{"formula": "the gas-phase dissociative ionization e⁻ + SiMe3Et → SiMe3 + C2H5⁺ + 2 e⁻", "xc": "ωB97M-V//ωB97X-D3(BJ)", "remark": "not checked against measurements", "thermochemical onset at 0 K [eV]": 11.83}
{"formula": "loss of one H atom from adsorbed CH2CCH to the Rh(211) surface, leaving CHCCH* and H*", "xc": "harmonic transition-state theory on r2SCAN+rVV10//rev-vdW-DF2", "remark": "the same calculation in rev-vdW-DF2 missed its lab check on barriers; the slab's lower magnetic state isn't used", "decadic logarithm of the forward rate coefficient in s⁻¹ at 200 °C": 7.9, "decadic logarithm of the forward rate coefficient in s⁻¹ at 300 °C": 8.9, "decadic logarithm of the forward rate coefficient in s⁻¹ at 400 °C": 9.5, "log10 k_b (s⁻¹ per site, unit coverages) at 300 °C": 6.3}
{"formula": "hydrogen interstitial defect in a-In-Ga-O, In/Ga = 1/2", "case": "q = +1, hydroxyl with O–Ga = 1.92 Å and O–In = 2.10 Å, next O at 2.31 Å from H", "xc": "r2SCAN", "remark": "a learned potential made the glass; this method's wavenumbers just missed their lab check", "ν_O-H (harmonic) [cm-1]": 3642, "O–H bond distance [Å]": 0.972, "Bader charge of H [e]": 0.61}
{"formula": "Si(100)-(2×1):F with one F per dimer Si atom", "case": "one impact of a neutral 25 eV Ar atom, incident along the normal, aimed at a point 0.1 Å from the highest atom, which is F, on a line that passes 0.11 Å from F 1.5 Å above the top and 0.60 Å from Si at the top, slab at 0 K", "xc": "r2SCAN molecular dynamics", "remark": "not checked against measurements; one trajectory, not a mean", "number of the slab's bonds left broken (between the atoms that remain, after relaxing)": 2, "number of new bonds in the slab (between the atoms that remain, after relaxing)": 2}
{"formula": "bare W(110) vs. a-SiO2 (4.1 OH/nm²)", "case": "initial uptake of (cyclopentadienyl)tris(dimethylamido)hafnium after the inhibitor benzaldehyde (100 Pa; a layer with a one-molecule gap in each cell wherever it stays), gas-phase precursor at a pressure of 10 Pa", "xc": "transition-state theory on rev-vdW-DF2//r2SCAN+rVV10 (no better than guessing on published processes)", "remark": "this method missed its lab check on sticking probabilities; first steps on ideal surfaces, not a film's selectivity; one patch of a glass that a learned potential made; the slab has a lower form; this approach missed its lab check on selectivity; uptake on W(110) may be too high", "log10 of the ratio of the uptake rate on W(110) to that on SiO2 at 150 °C": 0.0, "log10 of the ratio of the uptake rate on W(110) to that on SiO2 at 250 °C": 0.0, "log10 of the ratio of the uptake rate on W(110) to that on SiO2 at 350 °C": 0.0}
{"formula": "Pt(MeCp)Me3 adsorbed on bare β-Ga2O3(010)", "case": "non-dissociative adsorption, θ = 0.73 nm⁻²", "xc": "r2SCAN+rVV10", "remark": "not checked against measurements; partly dissociated, with a bond stretched by over 18%; the surface is metastable, as it has a lower form", "adsorption energy E_ads (negative = exothermic) [eV]": -1.72}
{"formula": "Mo3Si", "sg": "Pm-3n", "case": "Ni on Mo's site", "xc": "PBEsol + defect scattering theory", "remark": "not checked against measurements", "residual resistivity per atomic percent in the dilute limit [μΩ cm per at.%]": 25.5}
{"formula": "lead zirconate titanate 50/50", "sg": "R3m, No. 160", "case": "C atom occupying a Pb lattice site, Wyckoff 3a site, 9-fold coordinated by O, mean neighbour distance 2.77 Å", "xc": "r2SCAN", "remark": "this charge state isn't settled", "local magnetic moment on the C atom in charge state -3, within its PAW sphere [μ_B]": 0.30}